Relaxed structures from a DFT study of Sn on Ga's site at the As core of the 30° Shockley partial in GaAs (F-43m)

They can include metastable forms and reference structures, such as a clean host or a free molecule. Learned potentials proposed many of the starting structures, and made any amorphous part.

The defect in the dipole's cell (As288Ga287Sn), relaxed in r2SCAN:
576
Lattice="21.4436 -19.6645 0.9696 20.3312 19.6645 -0.8532 0 0 16.0337" pbc="T T T"
As 12.497 9.412 -0.364
Ga 28.731 10.255 -0.283
As 17.193 6.132 -0.188
As 24.156 6.13 -0.153
Ga 19.515 6.942 -0.154
Ga 26.462 6.952 -0.205
As 19.492 9.398 -0.166
As 26.433 9.405 -0.208
Ga 14.831 10.217 -0.237
Ga 21.81 10.214 -0.158
As 14.856 12.677 -0.206
Ga 17.256 3.677 -0.123
Ga 24.221 3.677 -0.099
As 21.819 12.671 -0.122
Ga 17.188 13.487 -0.133
Ga 24.133 13.494 -0.149
As 24.175 15.949 -0.072
Ga 15.119 0.417 0.048
As 17.251 15.942 -0.044
Ga 19.582 16.774 -0.017
Ga 26.863 -2.858 0.235
Ga 12.931 -2.929 0.27
As 31.643 -3.586 0.394
Ga 10.677 -6.123 0.48
Ga 31.624 -6.068 0.493
As 10.623 -3.663 0.482
As 8.386 -6.971 0.602
Ga 6.16 -2.893 0.72
Ga 33.998 -2.81 0.862
As 6.338 -0.43 0.856
Ga 4.049 0.419 0.952
As 41.203 -0.427 1.112
Ga 38.921 0.412 1.171
As 4.24 2.878 1.203
As 34.16 -0.369 1.287
Ga 6.59 3.694 1.268
As 6.64 6.152 1.366
Ga 34.49 3.746 1.508
As 34.53 6.187 1.539
Ga 8.981 6.936 1.547
Ga 11.329 10.255 1.614
As 11.383 2.928 1.659
As 32.19 2.995 1.677
As 13.685 6.134 1.719
Ga 29.91 7.006 1.672
As 29.891 9.446 1.694
Ga 13.759 3.677 1.796
Ga 27.681 3.684 1.85
As 27.624 6.141 1.79
Ga 16.017 6.946 1.802
As 16.001 9.403 1.782
As 22.963 9.393 1.843
Ga 18.327 10.215 1.836
Ga 25.273 10.21 1.807
As 25.266 12.66 1.845
As 18.433 2.856 1.903
As 25.384 2.858 1.908
Ga 20.746 3.671 1.915
As 20.68 6.125 1.858
Ga 22.993 6.94 1.851
As 18.344 12.672 1.873
Ga 20.666 13.491 1.891
As 23.224 -0.419 2.043
As 30.043 -0.409 1.953
Ga 18.572 0.406 2.041
Ga 25.523 0.405 2.006
As 20.72 15.948 1.977
Ga 23.042 16.783 1.956
As 16.273 -0.422 2.068
Sn 11.535 0.344 2.114
As 18.729 -16.79 2.213
Ga 21.043 -15.959 2.178
As 21.047 -3.687 2.185
Ga 16.398 -2.876 2.2
Ga 23.359 -2.872 2.188
As 21.11 -13.504 2.255
Ga 16.501 -12.671 2.313
Ga 23.431 -12.684 2.264
As 16.507 -10.222 2.334
As 23.453 -10.227 2.29
Ga 18.815 -9.408 2.291
Ga 25.778 -9.416 2.333
As 18.794 -6.955 2.27
As 25.771 -6.958 2.304
Ga 14.151 -6.156 2.34
Ga 21.105 -6.14 2.255
As 14.102 -3.702 2.283
As 28.053 -3.679 2.282
Ga 30.373 -2.822 2.319
Ga 11.87 -9.412 2.444
Ga 28.095 -6.135 2.376
Ga 32.168 0.655 2.38
As 30.45 -10.252 2.479
As 11.846 -6.964 2.457
As 32.793 -6.933 2.533
Ga 7.238 -6.187 2.636
Ga 9.524 -2.912 2.582
As 7.241 -3.75 2.71
Ga 35.135 -6.151 2.756
As 35.189 -3.693 2.845
Ga 37.545 -2.893 2.937
As 2.87 -0.415 2.948
Ga 7.429 0.41 2.91
Ga 0.575 0.416 3.018
As 37.782 -0.44 3.155
Ga 35.501 0.364 3.255
As 7.743 2.848 3.286
As 9.532 -0.615 3.387
As 35.617 2.851 3.463
Ga 10.11 3.605 3.629
As 10.151 6.087 3.594
Ga 33.378 7 3.555
As 12.492 9.406 3.647
Ga 31.085 3.851 3.69
As 31.051 6.266 3.68
Ga 12.486 6.93 3.7
Ga 28.736 10.222 3.725
As 14.936 2.843 3.843
As 28.843 2.863 3.841
As 17.191 6.128 3.822
Ga 26.465 6.949 3.801
As 19.489 9.394 3.842
As 26.431 9.398 3.8
Ga 14.825 10.218 3.774
As 14.847 12.682 3.805
As 21.918 2.853 3.929
Ga 17.256 3.674 3.888
Ga 24.22 3.671 3.907
As 24.159 6.125 3.853
Ga 19.513 6.94 3.856
Ga 21.807 10.211 3.851
As 21.813 12.667 3.887
Ga 17.18 13.488 3.88
Ga 24.126 13.488 3.864
As 24.163 15.945 3.944
As 19.762 -0.418 4.046
Ga 22.058 0.401 4.032
Ga 28.916 0.382 3.977
As 17.236 15.945 3.975
Ga 19.567 16.776 3.993
As 26.632 -0.421 4.053
Ga 15.162 0.4 4.087
As 22.188 -16.785 4.174
Ga 17.578 -15.966 4.232
Ga 24.521 -15.959 4.183
As 17.576 -3.692 4.203
As 24.535 -3.692 4.216
Ga 19.878 -2.87 4.175
As 17.643 -13.508 4.301
As 24.588 -13.501 4.269
Ga 19.953 -12.686 4.266
Ga 26.921 -12.687 4.334
As 19.971 -10.23 4.292
Ga 15.349 -9.413 4.347
Ga 22.287 -9.413 4.29
As 15.327 -6.966 4.33
As 22.271 -6.958 4.268
Ga 17.63 -6.145 4.272
Ga 24.591 -6.147 4.293
Ga 12.95 -2.937 4.313
Ga 26.852 -2.866 4.25
As 12.893 -0.47 4.25
As 13.044 -10.228 4.423
As 26.952 -10.224 4.352
As 29.298 -6.932 4.407
As 31.658 -3.584 4.398
Ga 29.285 -9.406 4.458
Ga 10.712 -6.221 4.516
Ga 31.628 -6.067 4.499
As 10.679 -3.792 4.542
As 8.395 -7.003 4.615
Ga 6.14 -2.883 4.747
Ga 34.036 -2.847 4.854
As 6.254 -0.415 4.907
Ga 32.249 0.651 4.863
Ga 3.985 0.423 4.995
As 41.168 -0.422 5.122
Ga 38.874 0.412 5.202
As 4.224 2.88 5.221
As 34.369 -0.434 5.281
Ga 6.578 3.687 5.288
As 6.636 6.147 5.381
Ga 34.509 3.752 5.481
As 34.536 6.19 5.538
As 32.226 2.975 5.64
Ga 8.978 6.935 5.563
Ga 11.325 10.255 5.623
As 11.374 2.768 5.688
As 13.673 6.103 5.728
Ga 29.905 7.003 5.714
As 29.893 9.437 5.72
Ga 13.711 3.635 5.806
Ga 27.672 3.684 5.829
As 27.618 6.138 5.8
Ga 16.004 6.93 5.81
As 15.994 9.391 5.788
Ga 18.321 10.204 5.843
Ga 25.272 10.202 5.816
As 30.24 -0.352 5.949
As 18.445 2.856 5.91
As 25.377 2.856 5.917
Ga 20.753 3.673 5.923
As 20.684 6.125 5.866
Ga 22.996 6.938 5.857
As 22.962 9.39 5.85
As 18.338 12.661 5.879
As 25.261 12.65 5.853
Ga 20.658 13.483 5.899
Ga 18.628 0.407 6.046
Ga 25.487 0.402 6.041
As 20.706 15.94 5.982
Ga 23.02 16.777 5.965
As 16.352 -0.429 6.075
As 23.199 -0.423 6.063
As 18.716 -16.789 6.224
Ga 21.034 -15.959 6.189
As 21.045 -3.688 6.194
Ga 16.427 -2.884 6.208
Ga 23.355 -2.874 6.198
Ga 11.59 0.348 6.214
As 21.105 -13.502 6.264
Ga 16.506 -12.67 6.317
Ga 23.427 -12.681 6.273
As 16.508 -10.222 6.342
As 23.453 -10.223 6.299
Ga 18.815 -9.408 6.299
Ga 25.78 -9.409 6.346
As 18.793 -6.956 6.279
As 25.777 -6.949 6.314
Ga 21.103 -6.142 6.264
As 14.143 -3.733 6.293
As 28.075 -3.659 6.287
Ga 30.401 -2.785 6.318
Ga 14.176 -6.182 6.351
Ga 28.105 -6.121 6.383
As 30.447 -10.254 6.49
Ga 11.891 -9.477 6.456
As 11.893 -7.052 6.465
As 32.788 -6.933 6.544
Ga 7.235 -6.205 6.637
Ga 9.547 -3.033 6.611
As 7.231 -3.767 6.72
Ga 35.128 -6.15 6.775
As 35.172 -3.69 6.879
Ga 37.521 -2.879 6.955
As 2.811 -0.421 6.964
Ga 0.541 0.422 7.021
Ga 7.33 0.41 6.972
As 9.51 -0.639 7.243
As 37.699 -0.418 7.198
Ga 35.404 0.445 7.337
As 7.75 2.837 7.299
As 35.595 2.904 7.484
Ga 10.143 3.583 7.619
As 10.152 6.07 7.597
Ga 33.382 6.968 7.571
Ga 31.085 3.726 7.679
As 31.072 6.175 7.681
Ga 12.483 6.926 7.702
As 12.491 9.402 7.652
Ga 28.728 10.229 7.734
As 14.947 2.844 7.84
As 28.813 2.883 7.841
As 17.195 6.129 7.828
Ga 26.461 6.94 7.813
As 26.43 9.391 7.809
Ga 14.825 10.211 7.781
As 14.85 12.672 7.81
Ga 28.998 0.439 7.914
As 21.92 2.853 7.941
Ga 17.26 3.676 7.891
Ga 24.223 3.674 7.917
As 24.155 6.125 7.864
Ga 19.515 6.941 7.862
As 19.488 9.395 7.851
Ga 21.805 10.209 7.859
As 21.807 12.663 7.896
Ga 17.18 13.483 7.884
Ga 24.12 13.482 7.871
As 24.144 15.935 7.949
As 26.697 -0.409 8.032
As 17.239 15.939 7.972
Ga 19.565 16.773 8
As 12.96 -0.468 8.113
As 19.764 -0.419 8.075
Ga 15.206 0.402 8.055
Ga 22.053 0.401 8.058
As 22.18 -16.783 8.184
Ga 17.575 -15.959 8.247
Ga 24.511 -15.951 8.197
As 17.583 -3.696 8.221
As 24.541 -3.684 8.223
Ga 19.882 -2.872 8.19
As 17.638 -13.502 8.313
As 24.583 -13.496 8.279
Ga 19.95 -12.683 8.276
Ga 26.92 -12.694 8.349
As 19.97 -10.226 8.302
Ga 22.286 -9.41 8.3
As 15.334 -6.979 8.35
As 22.273 -6.953 8.277
Ga 17.634 -6.149 8.287
Ga 24.593 -6.14 8.301
Ga 12.986 -2.927 8.296
Ga 26.86 -2.858 8.252
As 26.95 -10.229 8.364
Ga 15.349 -9.427 8.361
As 29.294 -6.933 8.417
As 31.642 -3.585 8.411
As 13.048 -10.258 8.45
Ga 29.282 -9.407 8.467
Ga 10.738 -6.311 8.489
Ga 31.622 -6.067 8.51
As 10.758 -3.906 8.499
As 8.395 -7.003 8.619
Ga 6.114 -2.893 8.749
Ga 33.998 -2.808 8.878
As 6.151 -0.426 8.928
Ga 3.908 0.434 9.003
As 41.174 -0.427 9.127
Ga 38.899 0.413 9.186
As 4.217 2.881 9.23
As 34.164 -0.367 9.303
Ga 6.59 3.664 9.306
As 6.638 6.13 9.393
Ga 34.49 3.746 9.531
As 34.529 6.186 9.569
Ga 8.981 6.925 9.566
Ga 11.326 10.252 9.629
As 11.426 2.794 9.683
As 32.19 2.994 9.697
As 13.688 6.125 9.73
Ga 29.91 6.996 9.691
As 29.896 9.433 9.713
As 9.574 -0.639 9.807
Ga 13.739 3.665 9.803
As 27.623 6.135 9.809
Ga 16.014 6.943 9.816
As 15.999 9.4 9.798
Ga 25.275 10.209 9.822
As 18.441 2.858 9.918
As 25.383 2.857 9.927
Ga 20.75 3.674 9.931
Ga 27.68 3.68 9.869
As 20.684 6.126 9.874
Ga 22.995 6.94 9.868
As 22.965 9.393 9.859
Ga 18.324 10.212 9.853
As 18.337 12.668 9.89
As 25.27 12.658 9.856
Ga 20.656 13.486 9.909
As 30.043 -0.408 9.971
Ga 25.523 0.404 10.028
As 20.7 15.941 9.994
Ga 23.014 16.776 9.974
As 16.326 -0.423 10.088
As 23.224 -0.419 10.069
Ga 11.771 0.37 10.059
Ga 18.606 0.408 10.063
As 18.719 -16.789 10.231
Ga 21.031 -15.955 10.198
As 21.048 -3.686 10.209
Ga 16.424 -2.876 10.218
Ga 23.36 -2.871 10.209
As 21.103 -13.5 10.273
Ga 16.501 -12.673 10.335
Ga 23.423 -12.68 10.284
As 23.449 -10.224 10.309
Ga 18.815 -9.408 10.312
As 18.795 -6.955 10.295
As 25.768 -6.956 10.324
Ga 21.105 -6.14 10.276
As 14.14 -3.721 10.3
As 28.052 -3.677 10.299
Ga 30.372 -2.821 10.337
As 16.507 -10.225 10.36
Ga 25.775 -9.414 10.354
Ga 14.171 -6.172 10.357
Ga 28.093 -6.133 10.393
Ga 9.579 -3.023 10.449
Ga 32.17 0.654 10.399
As 30.448 -10.261 10.495
Ga 11.891 -9.471 10.475
As 11.889 -7.043 10.489
As 32.791 -6.935 10.549
Ga 7.243 -6.185 10.642
As 7.256 -3.744 10.707
Ga 35.132 -6.152 10.773
As 35.186 -3.694 10.862
Ga 7.495 0.36 10.876
Ga 37.541 -2.893 10.957
As 2.78 -0.423 10.983
Ga 0.511 0.422 11.048
As 37.78 -0.44 11.179
Ga 35.5 0.362 11.278
As 7.805 2.801 11.297
As 35.615 2.85 11.486
Ga 10.176 3.583 11.614
As 10.163 6.072 11.597
Ga 33.378 7.002 11.592
Ga 31.086 3.852 11.71
As 31.051 6.266 11.702
Ga 12.49 6.933 11.705
As 12.494 9.408 11.66
Ga 28.738 10.23 11.737
As 14.942 2.855 11.847
As 17.196 6.131 11.836
Ga 26.466 6.952 11.818
As 26.434 9.402 11.815
Ga 14.826 10.22 11.789
As 14.847 12.684 11.821
As 21.917 2.855 11.948
As 28.843 2.864 11.861
Ga 17.258 3.678 11.9
Ga 24.219 3.673 11.925
As 24.16 6.127 11.871
Ga 19.515 6.942 11.871
As 19.492 9.397 11.858
Ga 21.809 10.213 11.866
As 21.815 12.668 11.901
Ga 17.179 13.488 11.898
Ga 24.128 13.491 11.873
As 24.167 15.944 11.945
Ga 28.917 0.383 11.997
As 17.235 15.945 11.994
Ga 19.565 16.776 12.016
As 12.863 -0.44 12.11
As 19.758 -0.415 12.084
As 26.632 -0.42 12.074
Ga 15.133 0.407 12.052
Ga 22.055 0.403 12.061
As 22.175 -16.783 12.193
Ga 24.509 -15.952 12.206
As 17.575 -3.687 12.235
As 24.535 -3.691 12.236
Ga 19.877 -2.868 12.201
Ga 17.574 -15.966 12.254
As 17.641 -13.508 12.323
As 24.583 -13.497 12.287
Ga 19.951 -12.685 12.287
As 19.969 -10.229 12.313
Ga 22.285 -9.412 12.31
As 22.271 -6.956 12.289
Ga 17.63 -6.14 12.298
Ga 24.59 -6.144 12.312
Ga 12.953 -2.897 12.279
Ga 26.852 -2.865 12.27
Ga 26.921 -12.695 12.355
As 26.952 -10.229 12.369
Ga 15.348 -9.411 12.373
As 15.327 -6.964 12.361
As 29.297 -6.933 12.422
As 31.657 -3.585 12.416
As 13.044 -10.225 12.477
Ga 29.284 -9.407 12.471
Ga 10.715 -6.201 12.477
Ga 31.628 -6.069 12.515
As 10.692 -3.769 12.476
As 8.401 -6.993 12.62
Ga 6.142 -2.871 12.745
Ga 34.036 -2.849 12.873
As 6.258 -0.411 12.88
Ga 32.251 0.65 12.883
Ga 3.987 0.418 12.962
As 41.157 -0.424 13.165
Ga 38.867 0.411 13.234
As 4.232 2.872 13.224
As 34.37 -0.436 13.303
Ga 6.602 3.647 13.289
As 6.646 6.121 13.388
Ga 34.509 3.752 13.505
As 34.537 6.191 13.567
Ga 8.982 6.933 13.559
Ga 11.327 10.254 13.637
As 9.429 -0.572 13.73
As 11.417 2.809 13.691
As 32.226 2.975 13.659
As 13.689 6.13 13.738
Ga 29.906 7.017 13.732
As 29.89 9.454 13.737
Ga 13.729 3.671 13.807
Ga 27.673 3.69 13.847
As 27.62 6.146 13.818
Ga 16.016 6.945 13.823
As 16.002 9.403 13.804
Ga 25.276 10.213 13.831
As 18.436 2.859 13.927
As 25.378 2.859 13.935
Ga 20.748 3.672 13.941
As 20.683 6.126 13.883
Ga 22.996 6.941 13.874
As 22.966 9.395 13.866
Ga 18.328 10.212 13.86
As 18.347 12.668 13.896
As 25.27 12.663 13.863
Ga 20.668 13.489 13.915
As 30.241 -0.352 13.967
Ga 11.589 0.366 14.04
As 20.723 15.945 13.997
Ga 23.044 16.78 13.975
As 16.279 -0.416 14.088
As 23.198 -0.421 14.087
Ga 18.578 0.408 14.067
Ga 25.486 0.405 14.062
As 18.715 -16.79 14.244
Ga 21.032 -15.959 14.21
As 21.043 -3.687 14.218
Ga 16.4 -2.87 14.228
Ga 23.354 -2.872 14.219
As 21.105 -13.503 14.284
Ga 16.506 -12.667 14.34
Ga 23.426 -12.681 14.293
As 23.454 -10.223 14.317
Ga 18.815 -9.406 14.321
As 18.792 -6.954 14.303
As 25.778 -6.948 14.33
Ga 21.103 -6.14 14.285
As 14.107 -3.704 14.295
As 28.076 -3.659 14.304
Ga 30.401 -2.785 14.336
As 16.508 -10.219 14.367
Ga 25.78 -9.408 14.359
Ga 14.153 -6.154 14.363
Ga 28.106 -6.122 14.399
As 30.449 -10.256 14.499
Ga 11.87 -9.407 14.488
As 11.847 -6.959 14.499
Ga 9.529 -2.858 14.471
As 32.789 -6.933 14.56
Ga 7.242 -6.177 14.642
As 7.258 -3.742 14.708
Ga 35.129 -6.15 14.792
As 35.174 -3.691 14.897
Ga 7.558 0.381 14.91
Ga 37.524 -2.881 14.976
As 2.867 -0.419 14.975
Ga 0.582 0.418 15.044
As 37.699 -0.421 15.227
As 7.772 2.831 15.318
Ga 35.405 0.442 15.359
As 35.598 2.899 15.502
Ga 10.124 3.629 15.572
As 10.158 6.103 15.604
Ga 33.374 6.993 15.587
Ga 31.086 3.732 15.695
As 31.071 6.184 15.698
Ga 12.494 6.938 15.713
Ga 29 0.442 15.93
As 14.933 2.858 15.854
As 28.814 2.887 15.858
As 12.834 -0.478 16.033
As 26.701 -0.409 16.048
As 21.917 2.855 15.958
As 19.737 -0.417 16.087
Ga 22.035 0.402 16.073
As 22.193 -16.785 16.197
Ga 24.526 -15.959 16.204
As 17.564 -3.688 16.237
As 24.544 -3.685 16.24
Ga 19.868 -2.87 16.207
Ga 17.577 -15.961 16.266
As 17.642 -13.503 16.331
As 24.591 -13.501 16.293
Ga 19.953 -12.684 16.295
Ga 26.926 -12.695 16.349
As 19.973 -10.227 16.319
Ga 22.289 -9.41 16.317
As 22.276 -6.954 16.294
Ga 17.622 -6.143 16.303
Ga 24.596 -6.141 16.318
As 26.953 -10.23 16.373
Ga 15.341 -9.41 16.377
As 15.316 -6.96 16.363
As 29.296 -6.935 16.432
As 13.034 -10.224 16.466
Ga 29.285 -9.41 16.479
